DFT results

MnTi₂F₉ (P3̄m1) by r²SCAN (remark: the crystal is unstable) -> decomposition energy per F₂ released 7.84 eV per molecule
Ba₃RhAs₃ (C2/m) by r²SCAN -> mass density 5.78 g/cm^3, decomposition energy ΔEd (compound minus competing phases) 74 meV per atom, cohesive energy (E_coh) 4.01 eV atom⁻¹
FeSi₄ (R3̄m) by the learned potential PET-OMATPES, at its own relaxed structure and not DFT's -> V0 (MLIP-relaxed structure) 14.35 A^3/atom, formation energy ΔEf with structures relaxed and evaluated by a machine-learned interatomic potential 0.056 eV atom⁻¹, formation energy with respect to competing phases, with relaxations and energies from the same ML interatomic potential 213 meV per atom
MnAlSi2 (Cmcm) by r²SCAN -> average volume per atom 15.7 A^3/atom
(110) Mg₂Pd₆Pt surface (P4₂/mnm) by r²SCAN -> work function Φ 4.64 eV
Mn₂CuAl₃ (P3̄m1), treated as non-magnetic by r²SCAN -> mass density 5.74 g/cm^3, cohesive energy (E_coh) 3.52 eV atom⁻¹, density of states at the Fermi energy 1.056 per eV per atom
ScMnNi₄ (F4̄3m) by r²SCAN -> magnetic moment 0.94 Bohr magnetons per atom
(112̄0) WFe₂ Laves phase surface by r²SCAN -> specific surface energy 2.91 J/m2
CoSi (Pnma) by r²SCAN -> mass density 6.29 g/cm^3, decomposition energy ΔEd (compound minus competing phases) 50 meV per atom, cohesive energy (E_coh) 5.11 eV atom⁻¹ [observed: CoSi (cubic, P213): density 6.6 g/cm³]
ReO3-type ScF₃ by HSE06 -> calculated Eg 8.80 eV
NaCuHfS₃ (Cmcm) by r²SCAN (remark: the crystal is unstable) -> ΔE_rxn for S(s) loss 0.92 eV per S atom
Cu₄MoO₅ (P4₂nm) by r²SCAN -> E_f -1.10 eV atom⁻¹
NaV2O4 (Cmcm) by r²SCAN -> compression modulus 164 GPa
BiV2O5 (P21/c) by r2SCAN+U -> magnetic moment 0.00 Bohr magnetons per atom
YInN₂ (R3m) by r²SCAN (remark: the magnetic order is undecided) -> largest atom-resolved magnetic moment 0.13 μB, magnetic polarization J 0.01 T, modulus of the electron spin polarization P(EF) 87 %
Sc2Pt3Si2 (Pbam) by revTPSS -> E_f -1.23 eV atom⁻¹
AgTiO₂ (P2/m) by r2SCAN+U -> mass density 6.01 g/cm^3, decomposition energy ΔEd (compound minus competing phases) 57 meV per atom, density of states at the Fermi energy 0.10 per eV per atom
VWCr₂ (Cmme) by r²SCAN -> mass density 10.03 g/cm^3, decomposition energy ΔEd (compound minus competing phases) 31 meV per atom, cohesive energy (E_coh) 4.91 eV atom⁻¹, density of states at the Fermi energy 0.46 per eV per atom
Mg2HgCdTe4 (Pmn21) by r2SCAN+rVV10 -> magnetic moment 0.00 Bohr magnetons per atom
MnFeGe (P3̄m1) by r²SCAN -> compression modulus 96 GPa
BaSr3Pt5 (Cmcm) by r²SCAN -> E_f -0.83 eV atom⁻¹
PtGaTe3 (R-3), no spin by r2SCAN+rVV10 -> average volume per atom 27.2 A^3/atom
TiNbMn₃Fe (P6₃mc) by r²SCAN -> shear modulus of elasticity 94 GPa, Young's modulus 227 GPa
Sc₂SnTe₅ (P1̄) by r2SCAN+rVV10 -> mass density 5.70 g/cm^3, decomposition energy ΔEd (compound minus competing phases) 26 meV per atom, cohesive energy (E_coh) 4.00 eV atom⁻¹, density of states at the Fermi energy 0.22 per eV per atom